Simulation summary

- amorphous In-Zn oxide (In:Zn = 1:1), O atom (bonded to 2 In and 2 Zn; 3.94 Å from the defect) at an O vacancy (charge 0; the missing O was bonded to 3 In and 1 Zn; nearest metals Zn at 1.6 Å, In at 2.0 Å, In at 2.0 Å, In at 2.9 Å and In at 3.1 Å): r²SCAN (remark: not checked against measurements; a learned potential made the glass; with the core hole its sign may differ) initial-state chemical shift of the O 1s binding energy from its mean in the defect-free film -0.30 eV, initial-state O 1s core-level binding energy shift relative to the same atom in the defect-free structure -0.01 eV
- amorphous In-Zn oxide (In:Zn = 1:5), O atom (bonded to 2 In and 2 Zn; 2.93 Å from the defect) at an O vacancy (charge 0; the missing O was bonded to 2 In and 2 Zn; nearest metals In at 1.7 Å, Zn at 1.9 Å, Zn at 2.1 Å, In at 2.9 Å and Zn at 3.2 Å): r²SCAN (remark: not checked against measurements; a learned potential made the glass; it may ionize in a larger cell; with the core hole its sign may differ) initial-state chemical shift of the O 1s binding energy from its mean in the defect-free film 0.05 eV, initial-state O 1s core-level binding energy shift relative to the same atom in the defect-free structure 0.09 eV
- amorphous phase of In-Ga-Zn-O with 2:1:2 cation stoichiometry, O atom (bonded to 1 In, 1 Ga and 2 Zn; 2.99 Å from the defect) at an O vacancy holding two H (charge 0; as two H on metals; the missing O was bonded to 2 In and 1 Zn; nearest metals Zn at 2.0 Å, In at 2.1 Å, Zn at 2.9 Å, In at 3.1 Å and Zn at 3.4 Å): r²SCAN (remark: not checked against measurements; a learned potential made the glass; includes a lasting rearrangement of the glass; with the core hole its sign may differ) initial-state chemical shift of the O 1s binding energy from its mean in the defect-free film 0.23 eV, initial-state O 1s core-level binding energy shift relative to the same atom in the defect-free structure -0.26 eV
- amorphous In-Ga mixed oxide with a molar In-to-Ga ratio of 1:5, O atom (bonded to 1 In and 2 Ga; 2.94 Å from the defect) at interstitial H (charge -1; as a hydroxyl; nearest metals Ga at 2.3 Å, Ga at 2.8 Å, Ga at 2.8 Å, Ga at 2.8 Å and Ga at 3.2 Å): r²SCAN (remark: not checked against measurements; a learned potential made the glass; the structure isn't a minimum in HSE06; metals trap two of the electrons, and in HSE06 such forms are almost never as stable as charge +1; without the cell's charged background, about 0.2 eV higher per unit of positive charge; with the core hole its sign may differ) initial-state chemical shift of the O 1s binding energy from its mean in the defect-free film -0.18 eV, initial-state O 1s core-level binding energy shift relative to the same atom in the defect-free structure 0.07 eV
- amorphous phase of In-Ga-Zn-O with 1:3:6 cation stoichiometry, O atom (bonded to 1 In and 3 Zn; 2.58 Å from the defect) at interstitial H (charge -1; as H on metal; nearest metals Zn at 1.7 Å, Zn at 1.8 Å, Zn at 1.9 Å, Zn at 2.4 Å and Ga at 3.1 Å): r²SCAN (remark: not checked against measurements; a learned potential made the glass; usually not the lowest form at this charge; includes a lasting rearrangement of the glass; without the cell's charged background, about 0.2 eV higher per unit of positive charge; with the core hole its sign may differ) initial-state chemical shift of the O 1s binding energy from its mean in the defect-free film -0.54 eV, initial-state O 1s core-level binding energy shift relative to the same atom in the defect-free structure -0.21 eV
- amorphous In-Ga oxide (In:Ga = 3:1), O atom (bonded to 4 In; 3.65 Å from the defect) at interstitial H (charge +1; as a hydroxyl; nearest metals In at 2.4 Å, In at 2.6 Å, Ga at 2.8 Å, In at 2.8 Å and In at 3.0 Å): r²SCAN (remark: not checked against measurements; a learned potential made the glass; includes a lasting rearrangement of the glass; without the cell's charged background, about 0.2 eV higher per unit of positive charge; with the core hole its sign may differ) initial-state chemical shift of the O 1s binding energy from its mean in the defect-free film 0.19 eV, initial-state O 1s core-level binding energy shift relative to the same atom in the defect-free structure 0.06 eV
- amorphous Ga-Zn mixed oxide with a molar Ga-to-Zn ratio of 1:2, O atom (bonded to 1 Ga and 2 Zn; 2.43 Å from the defect) at an O vacancy (charge +2; the missing O was bonded to 1 Ga and 2 Zn; nearest metals Zn at 2.1 Å, Zn at 2.1 Å, Ga at 2.5 Å, Zn at 2.9 Å and Zn at 3.3 Å): r²SCAN (remark: not checked against measurements; a learned potential made the glass; includes a lasting rearrangement of the glass; without the cell's charged background, about 0.2 eV higher per unit of positive charge; with the core hole its sign may differ) initial-state chemical shift of the O 1s binding energy from its mean in the defect-free film -0.10 eV, initial-state O 1s core-level binding energy shift relative to the same atom in the defect-free structure 0.26 eV
- amorphous phase of In-Ga-Zn-O with 1:1:2 cation stoichiometry, O atom (bonded to 2 In and 2 Zn; 3.15 Å from the defect) at an O vacancy holding one H (charge -1; as H on metal; the missing O was bonded to 1 In, 1 Ga and 1 Zn; nearest metals Ga at 1.7 Å, In at 2.2 Å, Zn at 2.4 Å, Zn at 3.1 Å and Zn at 3.2 Å): r²SCAN (remark: not checked against measurements; a learned potential made the glass; it may ionize in a larger cell; metals trap two of the electrons, and in HSE06 such forms are almost never as stable as charge +1; without the cell's charged background, about 0.2 eV higher per unit of positive charge; with the core hole its sign may differ) initial-state chemical shift of the O 1s binding energy from its mean in the defect-free film -0.02 eV, initial-state O 1s core-level binding energy shift relative to the same atom in the defect-free structure 0.07 eV
- amorphous phase of In-Ga-Zn-O with 3:2:1 cation stoichiometry, O atom (bonded to 3 In and 2 Zn; 3.55 Å from the defect) at interstitial H (charge +1; as a hydroxyl; nearest metals In at 2.3 Å, In at 2.5 Å, In at 2.6 Å, Zn at 2.7 Å and In at 2.8 Å): r²SCAN (remark: not checked against measurements; a learned potential made the glass; without the cell's charged background, about 0.2 eV higher per unit of positive charge; with the core hole its sign may differ) initial-state chemical shift of the O 1s binding energy from its mean in the defect-free film 0.09 eV, initial-state O 1s core-level binding energy shift relative to the same atom in the defect-free structure 0.20 eV
- a-InGaZnO4 obtained at a quenching rate of 270 K ps⁻¹, O atom (bonded to 1 In, 1 Ga and 1 Zn; 2.46 Å from the defect) at an O vacancy with one H 2.3 Å away (charge -1; as H on metal; the missing O was bonded to 2 In and 2 Zn; the metals nearest to the vacant site are Zn at 1.6 Å, In at 1.8 Å, Zn at 1.9 Å, In at 2.3 Å and Ga at 3.4 Å): r²SCAN (remark: not checked against measurements; a learned potential made the glass; it may ionize in a larger cell; metals trap two of the electrons, and in HSE06 such forms are almost never as stable as charge +1; without the cell's charged background, about 0.2 eV higher per unit of positive charge; with the core hole its sign may differ) initial-state chemical shift of the O 1s binding energy from its mean in the defect-free film -0.66 eV, initial-state O 1s core-level binding energy shift relative to the same atom in the defect-free structure -0.49 eV
- amorphous phase of In-Ga-Zn-O with 3:1:1 cation stoichiometry, O atom (bonded to 3 In; 3.05 Å from the defect) at an O vacancy holding one H (charge +1; as H on metal; the missing O was bonded to 4 In; nearest metals In at 2.1 Å, In at 2.3 Å, In at 2.3 Å, In at 2.5 Å and In at 3.1 Å): r²SCAN (remark: not checked against measurements; a learned potential made the glass; without the cell's charged background, about 0.2 eV higher per unit of positive charge; with the core hole its sign may differ) initial-state chemical shift of the O 1s binding energy from its mean in the defect-free film -0.92 eV, initial-state O 1s core-level binding energy shift relative to the same atom in the defect-free structure 0.01 eV
- In2O3 in the amorphous phase, O atom (bonded to 3 In; 3.13 Å from the defect) at interstitial H (charge +1; as a hydroxyl; nearest metals In at 2.4 Å, In at 2.6 Å, In at 2.7 Å, In at 2.9 Å and In at 3.0 Å): r²SCAN (remark: not checked against measurements; a learned potential made the glass; without the cell's charged background, about 0.2 eV higher per unit of positive charge; with the core hole its sign may differ) initial-state chemical shift of the O 1s binding energy from its mean in the defect-free film 0.17 eV, initial-state O 1s core-level binding energy shift relative to the same atom in the defect-free structure 0.04 eV
- amorphous In-Zn mixed oxide with a molar In-to-Zn ratio of 5:1, O atom (bonded to 4 In; 3.50 Å from the defect) at interstitial H (charge +1; as a hydroxyl; nearest metals In at 2.6 Å, In at 2.7 Å, In at 2.7 Å, In at 2.8 Å and In at 2.8 Å): r²SCAN (remark: not checked against measurements; a learned potential made the glass; without the cell's charged background, about 0.2 eV higher per unit of positive charge; with the core hole its sign may differ) initial-state chemical shift of the O 1s binding energy from its mean in the defect-free film -0.02 eV, initial-state O 1s core-level binding energy shift relative to the same atom in the defect-free structure 0.01 eV
- amorphous Ga-Zn mixed oxide with a molar Ga-to-Zn ratio of 2:1, O atom (bonded to 2 Ga and 1 Zn; 2.81 Å from the defect) at an O vacancy holding one H (charge +1; as H on metal; the missing O was bonded to 2 Ga and 1 Zn; nearest metals Ga at 1.9 Å, Zn at 2.0 Å, Ga at 2.5 Å, Ga at 2.5 Å and Zn at 3.5 Å): r²SCAN (remark: not checked against measurements; a learned potential made the glass; includes a lasting rearrangement of the glass; without the cell's charged background, about 0.2 eV higher per unit of positive charge; with the core hole its sign may differ) initial-state chemical shift of the O 1s binding energy from its mean in the defect-free film 0.31 eV, initial-state O 1s core-level binding energy shift relative to the same atom in the defect-free structure -0.01 eV
- Ga2O3 in the amorphous phase, O atom (bonded to 3 Ga; 2.63 Å from the defect) at interstitial H (charge -1; as H on metal; nearest metals Ga at 1.5 Å, Ga at 2.5 Å, Ga at 2.8 Å, Ga at 3.0 Å and Ga at 3.2 Å): r²SCAN (remark: not checked against measurements; a learned potential made the glass; usually not the lowest form at this charge; includes a lasting rearrangement of the glass; without the cell's charged background, about 0.2 eV higher per unit of positive charge; with the core hole its sign may differ) initial-state chemical shift of the O 1s binding energy from its mean in the defect-free film 0.17 eV, initial-state O 1s core-level binding energy shift relative to the same atom in the defect-free structure -0.52 eV
- amorphous In-Ga mixed oxide with a molar In-to-Ga ratio of 1:2, O atom (bonded to 3 Ga; 2.89 Å from the defect) at interstitial H (charge +1; as a hydroxyl; nearest metals Ga at 2.3 Å, Ga at 2.5 Å, Ga at 2.6 Å, In at 2.8 Å and In at 2.9 Å): r²SCAN (remark: not checked against measurements; a learned potential made the glass; without the cell's charged background, about 0.2 eV higher per unit of positive charge; with the core hole its sign may differ) initial-state chemical shift of the O 1s binding energy from its mean in the defect-free film 0.20 eV, initial-state O 1s core-level binding energy shift relative to the same atom in the defect-free structure 0.16 eV
- amorphous In-Ga oxide (In:Ga = 1:1), O atom (bonded to 1 In and 2 Ga; 3.42 Å from the defect) at interstitial H (charge +1; as a hydroxyl; nearest metals Ga at 2.3 Å, Ga at 2.4 Å, Ga at 2.7 Å, Ga at 2.8 Å and In at 2.9 Å): r²SCAN (remark: not checked against measurements; a learned potential made the glass; without the cell's charged background, about 0.2 eV higher per unit of positive charge; with the core hole its sign may differ) initial-state chemical shift of the O 1s binding energy from its mean in the defect-free film 0.03 eV, initial-state O 1s core-level binding energy shift relative to the same atom in the defect-free structure 0.06 eV
- amorphous In-Zn mixed oxide with a molar In-to-Zn ratio of 1:3, O atom (bonded to 1 In and 3 Zn; 3.87 Å from the defect) at interstitial H (charge +1; as a hydroxyl; nearest metals Zn at 2.4 Å, Zn at 2.5 Å, Zn at 2.7 Å, In at 2.8 Å and Zn at 3.0 Å): r²SCAN (remark: not checked against measurements; a learned potential made the glass; without the cell's charged background, about 0.2 eV higher per unit of positive charge; with the core hole its sign may differ) initial-state chemical shift of the O 1s binding energy from its mean in the defect-free film 0.70 eV, initial-state O 1s core-level binding energy shift relative to the same atom in the defect-free structure 0.19 eV
- amorphous Ga-Zn mixed oxide with a molar Ga-to-Zn ratio of 5:1, O atom (bonded to 2 Ga and 1 Zn; 3.93 Å from the defect) at interstitial H (charge -1; as a hydroxyl; nearest metals Ga at 2.5 Å, Ga at 2.8 Å, Ga at 2.8 Å, Ga at 2.8 Å and Zn at 3.2 Å): r²SCAN (remark: not checked against measurements; a learned potential made the glass; metals trap two of the electrons; without the cell's charged background, about 0.2 eV higher per unit of positive charge; with the core hole its sign may differ) initial-state chemical shift of the O 1s binding energy from its mean in the defect-free film 0.13 eV, initial-state O 1s core-level binding energy shift relative to the same atom in the defect-free structure 0.19 eV
- amorphous phase of In-Ga-Zn-O with 2:1:3 cation stoichiometry, O atom (bonded to 1 In and 3 Zn; 3.50 Å from the defect) at an O vacancy holding one H (charge -1; as H on metal; the missing O was bonded to 1 In, 1 Ga and 1 Zn; nearest metals Zn at 1.7 Å, Ga at 1.7 Å, In at 2.3 Å, In at 2.8 Å and Zn at 3.2 Å): r²SCAN (remark: not checked against measurements; a learned potential made the glass; it may ionize in a larger cell; metals trap two of the electrons, and in HSE06 such forms are almost never as stable as charge +1; without the cell's charged background, about 0.2 eV higher per unit of positive charge; with the core hole its sign may differ) initial-state chemical shift of the O 1s binding energy from its mean in the defect-free film 0.14 eV, initial-state O 1s core-level binding energy shift relative to the same atom in the defect-free structure -0.03 eV
- amorphous In-Zn mixed oxide with a molar In-to-Zn ratio of 1:2, O atom (bonded to 3 In and 1 Zn; 3.41 Å from the defect) at an O vacancy (charge +2; the missing O was bonded to 2 In and 2 Zn; nearest metals Zn at 2.2 Å, Zn at 2.7 Å, In at 2.8 Å, In at 3.0 Å and Zn at 3.1 Å): r²SCAN (remark: not checked against measurements; a learned potential made the glass; without the cell's charged background, about 0.2 eV higher per unit of positive charge; with the core hole its sign may differ) initial-state chemical shift of the O 1s binding energy from its mean in the defect-free film 0.13 eV, initial-state O 1s core-level binding energy shift relative to the same atom in the defect-free structure 0.14 eV
- amorphous phase of In-Ga-Zn-O with 2:1:1 cation stoichiometry, O atom (bonded to 3 In and 1 Ga; 2.93 Å from the defect) at interstitial H (charge -1; as H on metal; nearest metals In at 1.8 Å, In at 2.1 Å, In at 2.8 Å, Ga at 3.1 Å and In at 3.2 Å): r²SCAN (remark: not checked against measurements; a learned potential made the glass; usually not the lowest form at this charge; without the cell's charged background, about 0.2 eV higher per unit of positive charge; with the core hole its sign may differ) initial-state chemical shift of the O 1s binding energy from its mean in the defect-free film -0.13 eV, initial-state O 1s core-level binding energy shift relative to the same atom in the defect-free structure -0.03 eV
- amorphous phase of In-Ga-Zn-O with 2:3:1 cation stoichiometry, O atom (bonded to 2 In and 2 Zn; 3.26 Å from the defect) at interstitial H (charge -1; as a hydroxyl; nearest metals Zn at 2.4 Å, In at 2.5 Å, In at 2.5 Å, Ga at 2.7 Å and Ga at 2.7 Å): r²SCAN (remark: not checked against measurements; a learned potential made the glass; metals trap two of the electrons, and in HSE06 such forms are almost never as stable as charge +1; without the cell's charged background, about 0.2 eV higher per unit of positive charge; with the core hole its sign may differ) initial-state chemical shift of the O 1s binding energy from its mean in the defect-free film 0.06 eV, initial-state O 1s core-level binding energy shift relative to the same atom in the defect-free structure 0.02 eV
- amorphous phase of In-Ga-Zn-O with 4:1:1 cation stoichiometry, O atom (bonded to 4 In; 3.42 Å from the defect) at interstitial H (charge -1; as H on metal; nearest metals In at 1.8 Å, In at 3.1 Å, In at 3.4 Å, In at 3.5 Å and In at 3.5 Å): r²SCAN (remark: not checked against measurements; a learned potential made the glass; usually not the lowest form at this charge; without the cell's charged background, about 0.2 eV higher per unit of positive charge; with the core hole its sign may differ) initial-state chemical shift of the O 1s binding energy from its mean in the defect-free film 0.30 eV, initial-state O 1s core-level binding energy shift relative to the same atom in the defect-free structure -0.01 eV